| Crystal | System | Functional | Remark | Electronic reaction energy [eV] | Reaction free energy with each gas at 1 bar (200 °C) [eV] | Reaction free energy with each gas at 1 bar (300 °C) [eV] | Reaction free energy with each gas at 1 bar (400 °C) [eV] |
|---|---|---|---|---|---|---|---|
| the reaction Mo(N(CH3)2)4(g) → Mo(s) + 2 HN(CH3)2(g) + 2 CH3NCH2(g) | - | RPBE//rev-vdW-DF2 | this method missed its lab check, putting depositions too far uphill | 0.09 | -2.31 | -2.78 | -3.24 |
| reaction RuF5(g) + 5/2 chd(g) → Ru(s) + 5/2 C6H6(g) + 5 HF(g) | chd: 1,3-cyclohexadiene | r²SCAN+rVV10//rev-vdW-DF2 | this method missed its lab check, putting depositions too far uphill | -4.37 | -6.88 | -7.37 | -7.86 |
| reaction 1/2 [IrCl3]2(g) + 3/2 SiH(CH3)3(g) → Ir(s) + 3/2 SiCl(CH3)3(g) + 3/2 HCl(g) | - | r²SCAN+rVV10//rev-vdW-DF2 | this method missed its lab check, putting depositions too far uphill | -3.63 | -4.22 | -4.33 | -4.45 |
| reaction [RuCl2(CO)3]2(g) + 5/3 Si3H8(g) → Ru2Si3(s) + 2 SiCl2(g) + 6 CO(g) + 20/3 H2(g) | - | r²SCAN+rVV10//rev-vdW-DF2 | this method missed its lab check, putting depositions too far uphill | 3.14 | -4.94 | -6.46 | -7.97 |
| heterogeneous reaction RhF$_{6}$(gas) + 3 H$_{2}$(gas) → Rh(solid) + 6 HF(gas) | - | r²SCAN+rVV10//rev-vdW-DF2 | this method missed its lab check, putting depositions too far uphill | -7.30 | -8.50 | -8.83 | -9.15 |
| reaction Ta(CH3)3Cl2(g) + 25/2 SiH2Cl2(g) → TaSi2(s) + 15/2 SiHCl3(g) + 3 SiH3CH3(g) + 2 H2(g) + 9/2 HCl(g) | - | r²SCAN+rVV10//rev-vdW-DF2 | this method missed its lab check, putting depositions too far uphill | -0.04 | -1.54 | -1.83 | -2.12 |
| reaction 7/12 WSi2(s) + SiH3N(CH3)2(g) → 1/4 Si3N4(s) + 17/12 SiC(s) + 7/12 WC(s) + 9/2 H2(g) | - | r²SCAN+rVV10//rev-vdW-DF2 | not checked against measurements | -1.62 | -3.89 | -4.21 | -4.55 |
| the reaction 2 MoOCl4(g) + 7/2 SiH4(g) → MoSi2(s) + MoO2Cl2(g) + 3/2 SiCl4(g) + 7 H2(g) | - | rev-vdW-DF2 | this method missed its lab check, putting depositions too far uphill | -5.46 | -7.55 | -7.93 | -8.34 |